Calculated properties

Q: What does DFT (PBEsol) give for the HfZr2MoC4 (010) surface (C2/m, No. 12) (slab thickness = 4.8 Å)?
A: The E_vac − EF is 3.66 eV.

Q: What does DFT (r2SCAN) give for Hg incorporated on the Al sublattice in δ-lithium aluminium oxide (1 of 10 replaced)?
A: The M_tot per cell is 1 μ_B and the maximum spin magnetic moment on a single atom is 0.223 μ_B.

Q: What does r²SCAN+rVV10 give for a neutral Pt-on-Pd antisite defect in a sheet of Pt3PdSe8 (48-atom simulation cell, with respect to the elemental phases)?
A: The formation energy E_f is -0.46 eV.

Task: estimate the DFT (LDA) result for Fe9AlGa2 (P-3m1) (remark: doubtful: it includes the strain energy of another functional's geometry).
Answer: E_mix (ref. Fe3Ga and Fe3Al, both Pm-3m) 1.074 meV atom⁻¹

Q: What does optPBE-vdW give for a neutral missing Ni atom (site 2 of 3) in CoNi7 (P-6m2, No. 187) (24 atoms per supercell)?
A: The electronic density of states near the Fermi level (within about 0.4 eV) is 1.532 states/eV per atom, the spin polarization near the Fermi level is -68.33 %, the M_tot per cell is 17.34 μ_B and the maximum spin magnetic moment on a single atom is 1.781 μ_B.

Task: estimate the hybrid DFT (HSE06) result for Se substituting for Li in ferroelectric LiTaO3 (R3c) (1 in 8).
Answer: calculated highest occupied to lowest unoccupied eigenvalue gap 0.000 eV, M_tot per cell 1 μ_B and maximum spin magnetic moment on a single atom 0.404 μ_B

Task: estimate the DFT (PBEsol) result for the MgBeSn2As4 (100) surface (I-4, No. 82) (slab thickness = 8.7 Å).
Answer: electron affinity (EA) 4.00 eV

Q: What does PET-OMAD-S+D3(BJ) (machine-learned potential) give for Al2SnSe (I-42d, No. 122)?
A: The volume is 25.8 A^3/atom.